- mono-H-terminated Si(100)-(2×1) (one H bonded to each dimer atom), etch step (*Si)2(*SiH)SiH + HF(g) + H2O(g) → (*Si)(*SiH)SiHF + *SiH + H2O(g) (HF breaking the Si-Si back bond, with H2O as the proton's relay), in-plane supercell area: 1.18 nm2: HSE06-D3(BJ)//r2SCAN+rVV10 (remark: r2SCAN+rVV10 missed its lab check on barriers) activation barrier relative to the adsorbed state 1.53 eV, energy of the TS referenced to the separated reactants 0.85 eV, reverse barrier height referenced to the adsorbed products 1.49 eV
- unsupported ultrathin film of rutile-phase SnO2 (P42/mnm) consisting of 4 cation planes parallel to (110), 1:1 replacement of oxygen by NH, 2 per side in a 43 Å² (2×1) cell: LDA on r2SCAN+rVV10 geometries (remark: not checked against measurements; sensitive to the arrangement of H) unsigned vacuum potential jump ΔV_vac between opposite faces 0.00 eV
- gas-phase reaction Mo(NMe2)4 → MoH(NMe2)3 + MeN=CH2: transition-state theory on ωB97M(2)//PBE0-D3(BJ) (remark: not checked against measurements; the saddle lies below the separated products; a ground state's spin is unsure; the products need a change of spin) decadic logarithm of k∞ in s⁻¹ at a temperature of 200 °C -0.6, decadic logarithm of k∞ in s⁻¹ at a temperature of 300 °C 2.9, decadic logarithm of k∞ in s⁻¹ at a temperature of 400 °C 4.5
- intermediate 2 of Si(NH2)F2-N(SiH3)2 + H2O (Si–N scission, H3PO4-assisted, aqueous, silicon nitride cluster model), 3 further explicit waters, etchant at 1 mol/L, associative path; at this point: adduct: B3LYP-D4/C-PCM Si(central)–N(leaving) bond length 1.722 Å, silicon–oxygen distance in the new bond 1.671 Å, entering group–reaction centre–leaving group bond angle 122 deg
- Si–C bond cleavage by aqueous HF2⁻ in the low-k organosilicate cluster model Si(OSiH3)3-CH3, 3 added explicit waters, c(etchant) = 1 mol/L, along the associative path: B3LYP-D4/C-PCM (remark: this method missed its lab check) free-energy increase ΔG at 25 °C between the two states identified by ωB97M-V as setting the barrier 189.3 kJ/mol
- wurtzite Al0.67Sc0.33N with B on 4.17% of the cation sites, stress-free, one quasi-random Al30Sc16B2N48 cell: HSE06 on r2SCAN+rVV10 geometries (remark: this method missed its lab check) theoretical energy band gap (counting any defect levels) 3.95 eV
- F at an interstitial site in amorphous In-Ga-Zn oxide (In:Ga:Zn = 5:1:6 at. ratio), charge -1, as a fluoride ion, with F bonded to Ga at 1.98 Å, Zn at 2.10 Å, In at 2.60 Å: DFT-r2SCAN (remark: a learned potential made the glass) ω_max of the defect (harmonic, host fixed) 400 cm^-1, QTAIM charge of that F atom -0.81 e
- zinc-blende GeSi, zinc incorporated on the germanium sublattice (Zn_Ge): DD-RSH-CAM Zn–Si nearest-neighbour bond length for charge 0 2.34 Å, distance of the Zn atom from the lattice site, charge 0 0.03 Å, Zn–Si nearest-neighbour bond length for charge -1 2.34 Å, distance of the Zn atom from the lattice site, charge -1 0.01 Å, Zn–Si nearest-neighbour bond length for charge -2 2.34 Å, distance of the Zn atom from the lattice site, charge -2 0.04 Å
- the reaction HCN* → CH* + N* on Rh(111) precovered with 2.0 CN per nm², 1.01 nm² cell: r2SCAN+rVV10//rev-vdW-DF2 (remark: the same calculation in rev-vdW-DF2 missed its lab check on clean surfaces' barriers; the slab's lower magnetic state isn't used) intrinsic activation energy of the surface step, from the adsorbed reactant 0.87 eV, reverse activation energy relative to the separately adsorbed products 1.69 eV, transition-state destabilization relative to the clean surface, both energies referenced to the gas (positive = less stable) 0.08 eV
- free pair of neutral cesium and mercury atoms, lowest electronic state found, relative to the separated-atom limit: scalar-relativistic LDA (remark: not checked against measurements) pair potential V(r) at r = 1.5 Å 46.80 eV, pair potential V(r) at r = 1.6 Å 32.31 eV, pair potential V(r) at r = 1.8 Å 15.85 eV, pair potential V(r) at r = 2 Å 8.069 eV, pair potential V(r) at r = 2.2 Å 4.230 eV, pair potential V(r) at r = 2.4 Å 2.264 eV
- Hf(NH2)3⁻ + Cl dissociation channel of isolated HfCl(NH2)3⁻: ωB97M-V//ωB97X-D3(BJ) (remark: not checked against measurements; the ion is at best metastable; a dipole-bound anion wouldn't show in this basis) 0 K dissociation energy 4.98 eV
- (111)-oriented CoSi2 with a bare surface ending in the atomic planes Si, Co, Si, intact adsorbed EtCOOH, 0.91 nm⁻² coverage: r2SCAN on r2SCAN+rVV10 geometries (remark: at best metastable, as a reacted form is lower) work function after adsorption 4.00 eV